Bi3 Cu1 Se7 Si1 [P63]
functional: PBE0
calculated smallest direct gap: 2.675 eV

Ca1 O3 Sb1 [R-3]
functional: mBEEF
atomic volume: 14 Å³/atom

Cu5 Mn1 Sb1 [P4/mmm]
functional: SevenNet-l3i5 (machine-learned potential)
minimum optical phonon frequency ω_min at the Γ point (imaginary modes negative): 72.40 cm^-1

NbMo [Pm-3m]
functional: HSE06
remark: without LO-TO splitting
highest phonon wavenumber at q = 0 (without LO–TO splitting): 262 cm^-1